DFT results

Crystal, Space group, System, Functional, Remark, Result, measured
Si3H, -, "two-dimensional crystal, with Br for the outermost H", PBEsol, -, electron affinity 4.59 eV, -
HfTi3O8, I-42m, -, PBEsol, -, volume 10.0 Å³/atom, -
Sn2Mg2As3, "R3m, rhombohedral", "(11-20) face, 6.1 Å film", PBEsol, -, work function 4.19 eV, -
M'-YTaO4, P2/c, "(010) surface, 5.4 Å film", PET-OMat-S (machine-learned potential), -, surface energy 0.54 J/m2, -
wurtzite SiGe, -, "(11-20) face, 7.8 Å film, hydrogen-capped", HSE06@PBE, -, ionization energy 5.10 eV, -
Ga3Al2P3As2, Cm, -, HSE06@PBE, -, theoretical widest gap near the Fermi level 1.893 eV; theoretical gap between filled and empty levels 1.893 eV, -
MoWSi4, Cmmm, -, PET-OMat-S (machine-learned potential), without LO-TO splitting, top optical phonon 429 cm-1, -
MoW3Te7Se, "Pm, monoclinic", "two-dimensional crystal, 1 layer", PBE+D3(BJ), -, cleavage energy 0.58 J/m2, -
Fe4Te3S5, "R3, rhombohedral", -, r2SCAN, doubtful: it includes the strain energy of another functional's geometry, energy of formation -0.24 eV/atom, -
PbSiGe2, "P1, triclinic", "V_Pb (q = 0) (site 2 of 2), 32-atom cell", PBE, doubtful: it relaxed to a cell whose proportions differ from the given one's by over 8%, density of states within about 0.4 eV of the Fermi level 0.303 states/eV per atom, -
In5AlY2, "I4/mmm, tetragonal", -, PBE, -, bulk modulus 56 GPa, -
rutile-type ZrO2, -, "(0 0 1) face, 8.1 Å film", LDA, -, electron affinity 2.46 eV, ZrO2 (phase not stated): electron affinity 2.4 eV